Computed values

According to LDA, Ga4Se3S in Pm has a formation energy from the elements of -0.58 eV/atom. According to PBEsol, ScAl3O6 (scandium aluminum oxide) in R-3 has a formation energy from the elements of -3.21 eV/atom. At the SevenNet-0 (machine-learned potential) level, Cs2Pb2Br3I3 in Cmmm shows a formation energy from the elements of -1.28 eV/atom. According to r2SCAN, SrHgCl3 (strontium mercury chloride) in R3c has a formation energy from the elements of -1.75 eV/atom. According to PBE, V4CN3 in Pmmm (remark: doubtful: it includes the strain energy of another functional's geometry) has a formation energy from the elements of -0.87 eV/atom. According to PBE, In4Ga3As7 (indium gallium arsenide) in R3m has a formation energy from the elements of -0.26 eV/atom. At the PBEsol level, Y4MnFe3Si4 (yttrium manganese iron silicide) in P-4m2 shows a formation energy from the elements of -0.68 eV/atom. At the r2SCAN level, AgPO3 (silver(I) metaphosphate) in Fd-3m shows a formation energy from the elements of -1.31 eV/atom. According to PBEsol, ordered Hf0.25Ti0.75O2 in R-3m has a formation energy from the elements of -3.02 eV/atom. At the PBEsol level, LaRu2As2 in I4/mmm (remark: doubtful: it includes the strain energy of another functional's geometry) shows a formation energy from the elements of -0.76 eV/atom. At the PBEsol level, CrTiCN in Pmmm shows a formation energy from the elements of -0.78 eV/atom. According to PBEsol, WMnB8 (tungsten manganese boride) in P2/m has a formation energy from the elements of -0.21 eV/atom.